According to hybrid DFT (HSE06), Ca_Ga–V_O in β-Ga2O3 [#12] (charge +2, spin 1/2, on the Ga site with 4 O at a mean 1.84 Å and the O site with 3 Ga at a mean 1.91 Å, about C1 symmetry, nucleus: Ga with 4 O at 1.81 to 1.90 Å, 1.9 Å from the atom with the most spin) (remark: the isotropic part lacks core polarization) has a smallest-magnitude principal value of the ⁶⁹Ga hyperfine tensor of -70.8 MHz, an intermediate-magnitude principal value of the ⁶⁹Ga hyperfine tensor of -72.7 MHz and a ⁶⁹Ga A-tensor eigenvalue of largest magnitude of -75.4 MHz.
At the hybrid DFT (HSE06) level, As_N–Li_Ga in GaN (charge -1, spin 1/2, about C3v symmetry, nucleus: Ga with 4 N at 1.96 to 1.97 Å, 3.49 Å from the atom with the most spin) (remark: the isotropic part lacks core polarization) shows a smallest-magnitude principal value of the ⁶⁹Ga hyperfine tensor of -2.25 MHz, an intermediate-magnitude principal value of the ⁶⁹Ga hyperfine tensor of -3.15 MHz and a ⁶⁹Ga A-tensor eigenvalue of largest magnitude of -3.15 MHz.
At the hybrid DFT (HSE06) level, N_As–Se_As in GaAs (charge 0, spin 1/2, about Cs symmetry, nucleus: Ga with 1 N at 2.04 Å, 2 As at 2.50 Å and 1 Se at 2.70 Å, with the most spin) (remark: this charge is never the stable one; the cell is far too small for this state; the isotropic part lacks core polarization) shows a smallest-magnitude principal value of the ⁶⁹Ga hyperfine tensor of 1255 MHz, an intermediate-magnitude principal value of the ⁶⁹Ga hyperfine tensor of 1256 MHz and a ⁶⁹Ga A-tensor eigenvalue of largest magnitude of 1260 MHz.